First-principles data

Q: What does LAK give for Ni3CoSi8 (Fmmm)?
A: The near-Fermi-level density of states (DOS, window half-width ≈ 0.4 eV) is 0.139 states/eV per atom.